Calculated properties

When a (010) film of Sc2ZrNiAu2Al3 (about 12 Å thick ({10-10} on the underlying hexagonal axes), with Cu for the outermost Au) is calculated with DFT (PBEsol), the electron work function is 3.6 eV. We ran HSE06 hybrid DFT on the point defect Mn_V (site 4 of 5) in V12AuSi3 in Pmmm (1 out of 24) (remark: doubtful: it includes the strain energy of another functional's geometry) and found that its substitutional energy is 1.9 eV.